Calculated properties

With DFT (PBEsol), we obtain for MnPtNiAl (F-43m) (at 4 GPa) a cell parameter a of 5.901 angstrom, a volumetric mass density of 10.85 g/cc, a mean distance to the closest neighbouring atom of 2.555 angstrom and an Al-site bond length averaged over the 8 nearest neighbours of 2.555 angstrom.

Calculations on AgPSe (Pnma) (+0.8% biaxial strain in the (001) plane) with MVS yield a density of states within about 0.4 eV of the Fermi energy of 0.109 states/eV per atom.

With DFT (PBEsol), we obtain for L21 ZrPd2In a density of states within about 0.2 eV of the Fermi energy of 0.663 states/eV per atom, a ⟨v_F⟩ of 4.132 10⁵ m/s, a G_VRH of 38.11 GPa, a Young's modulus (Voigt–Reuss–Hill average) of 105.8 GPa, an elastic stiffness coefficient c11 of 179.2 GPa and an elastic stiffness coefficient c12 of 147.0 GPa.

Calculations on AgAlTiTe4 (I-4) (fixed AgAlSnTe4 cell) with HSE06 hybrid DFT yield a computed bandgap energy of 1.44 eV.

Calculations on BaNi2Ge (P63/mmc) with r2SCAN meta-GGA yield a heat of formation of -0.37 eV per atom.

With r2SCAN meta-GGA, we obtain for MgCd2Sc6Ga3 (C2/m) a volumetric mass density of 4.974 g/cc, a mean distance to the closest neighbouring atom of 2.943 angstrom, a cell parameter a of 9.718 angstrom, a b-axis length of 6.859 angstrom, a cell length c of 7.676 angstrom and a lattice parameter β (conventional cell) of 108.2 °.

Calculations on CmS2 (P21/m) with DFT (PBEsol) yield a cell parameter a of 3.860 angstrom, a b-axis length of 3.844 angstrom, a cell length c of 7.909 angstrom, a volumetric mass density of 8.808 g/cc, a mean distance to the closest neighbouring atom of 2.786 angstrom and a lattice parameter β (conventional cell) of 90.18 °.

With DFT (PBEsol), we obtain for BaPt2Sb2 (I4/mmm) (remark: without LO-TO splitting) a highest Γ-point phonon frequency of 166 cm-1.

Calculations on NaCoC4O4 (I-4m2) with PET-OMat-S (machine-learned potential) yield a G_VRH of 4.48 GPa, a Young's modulus (Voigt–Reuss–Hill average) of 12.35 GPa, a ν_H of 0.377, a speed of sound (longitudinal, polycrystalline) of 3.343 km/s, a shear sound speed (polycrystalline) of 1.486 km/s and an elastic Debye temperature θ_D of 198.7 K.

Calculations on MnHfF6 (Fm-3m) (all spins aligned parallel) with LDA+U yield a computed bandgap energy of 4.27 eV.

With vdW-DF-cx, we obtain for Cd4IrAuIn2 (P-6m2) a computed bandgap energy of 0.00 eV.

Calculations on Ba2ScFeO6 (P4/mmm) (ordered P4/mmm structure with 67% unlike-atom pairs) with r2SCAN meta-GGA (remark: doubtful) yield a density of states within about 0.4 eV of the Fermi energy of 0.345 states/eV per atom and a spin polarization near E_F of -29.46 %.